With DFT-PBEsol, we obtain for a Rh atom occupying a Ti lattice site in Ti3Al intermetallic in P63/mmc, hexagonal (sublattice concentration 1/18) an a-axis length of 5.660 Å, a c of 4.585 Å, an avg. dopant–NN distance (12 neighbors) of 2.804 Å and a ΔV/V (per-atom volumes) of -1.188 %. With r2SCAN+D3(BJ), we obtain for Zr2TiSe3Te3 in Cm, monoclinic a volume per atom of 27.3 Å3/atom. With optB86b-vdW, we obtain for a (110)-oriented surface of TaSi2C3 in Cmc21, orthorhombic (thickness t = 14.8 Å) a D(E) averaged from about 0.2 eV below to about 0.2 eV above EF of 0.330 states/eV per atom. Calculations on the (11-20) surface of KTlO2 in R-3m (8.6 Å film) with mBEEF yield an electron affinity (EA) of 3.17 eV. With PET-OMAD-S (machine-learned potential), we obtain for neutral antisite Au on the Zn sublattice in Zr3PtNiAuZn3 in P3, trigonal (27-atom supercell, elemental reference states) a formation energy of -0.06 eV. With DFT-PBEsol, we obtain for Ti4Pd2Si3Ge in Amm2, orthorhombic an aggregate compressional wave velocity VP of 6.837 km s⁻¹, a polycrystalline transverse sound velocity of 3.937 km s⁻¹ and a Debye temperature derived from elastic moduli of 531.3 K. With DFT-HSE06, we obtain for Pd substituting for Fe (site 4 of 4) in Fe13Ge3 in Pm-3m (7.69% Pd) a D(E) averaged from about 0.4 eV below to about 0.4 eV above EF of 0.331 states/eV per atom, a spin polarization around the Fermi energy of -26.81 %, a total spin moment ms of the cell of 34.88 μ_B and a highest spin moment of any atom of 3.225 μ_B. With DFT-HSE06, we obtain for the (10-10) surface of Sc3RhGa3Si2 in P-62m (11.3 Å film) a D(E) averaged from about 0.2 eV below to about 0.2 eV above EF of 0.305 states/eV per atom. With DFT (LDA), we obtain for a (11-20)-oriented surface of Ga4NP2As in P3m1, trigonal (thickness t = 9.3 Å) (remark: doubtful: the cells may differ in a second way, such as a distortion that only some of them made, so their differences needn't come from the stated change) an E_vac − E_VBM of 5.12 eV. Calculations on Sr4AsPClBr in P2/m, monoclinic with DFT (LDA) yield a bulk modulus B of 38 GPa. With DFT-HSE06, we obtain for Mg3Pd5AuZn3 in Imm2 a D(E) averaged from about 0.4 eV below to about 0.4 eV above EF of 0.237 states/eV per atom. With GAM, we obtain for a (001)-oriented surface of mercury selenide (HgSe) in Pmmn, orthorhombic (thickness t = 6.4 Å) an electron affinity (EA) of 4.38 eV. With r2SCAN+SOC, we obtain for a neutral Zr vacancy defect in ZrTa2 intermetallic in Fd-3m, cubic (tantalum-rich, 24 atoms/cell) (remark: doubtful: it includes the strain energy of another functional's geometry) a formation energy of 4.57 eV. Calculations on ruthenium palladium nickel germanide (RuPd2NiGe2) in P42/nmc, tetragonal with DFT-PBEsol yield a lowest zone-center optical phonon frequency (negative if imaginary) of 36.83 cm⁻¹. Calculations on neutral antisite Zr on the Ta sublattice in ZrTaIr6 intermetallic in P4/mmm, tetragonal (32-atom supercell, elemental reference states) with DFT (LDA) yield a formation energy of -0.20 eV. Calculations on Ta2Pt2SiGe in Pmn21 with HISS+SOC (remark: doubtful: it includes the strain energy of another functional's geometry) yield an enthalpy of mixing ΔH_mix from the Pnma end members TaPtSi and TaPtGe of 2.395 meV/atom. Calculations on an Y atom occupying a La lattice site (site 1 of 2) in triclinic La2W2O9 (sublattice concentration 1/4) with DFT-HSE06 yield an a-axis length of 6.950 Å, a unit-cell parameter b of 7.276 Å, a c of 7.228 Å, an avg. dopant–NN distance (9 neighbors) of 2.515 Å and a ΔV/V (per-atom volumes) of -3.706 %. Calculations on a (100) film of CaCo4As2 (about 14 Å thick (on the ordered crystal's own axes), with Sb for the outermost As) with DFT-r2SCAN yield a total magnetic moment per atom of 0.77 μ_B/atom. With DFT (LDA), we obtain for SrSn2Te3 in C2/m a heat of formation of -0.75 eV atom⁻¹. With DFT-PBEsol, we obtain for a Zn atom occupying a Cu lattice site in Ag3CuCo2Sn2 intermetallic in R-3m, rhombohedral (sublattice concentration 1/4) an a-axis length of 4.402 Å, a c of 21.98 Å, an avg. dopant–NN distance (8 neighbors) of 2.625 Å and a ΔV/V (per-atom volumes) of 0.552 %. Calculations on a (111)-oriented surface of rubidium zirconium bromide (Rb2ZrBr6) in Fm-3m, cubic (thickness t = 18.4 Å) with r2SCAN+rVV10 yield an electron affinity (EA) of 3.47 eV. Calculations on a 2D sheet of BiSb2GaSe6 in Cm, monoclinic (3L) with rVV10 (remark: doubtful) yield an electron affinity (EA) of 5.12 eV. Calculations on neutral antisite In on the As sublattice (next to 2 B) in InB5P3As3 in Cm, monoclinic (36 atoms per supercell) with TPSS yield a D(E) averaged from about 0.4 eV below to about 0.4 eV above EF of 0.042 states/eV per atom. With N12, we obtain for a N atom occupying an O lattice site (site 2 of 4) in barium scandium oxide (Ba2Sc2O5) in C2/c, monoclinic (sublattice concentration 1/20) (remark: doubtful) a theoretical largest gap near EF of 2.547 eV.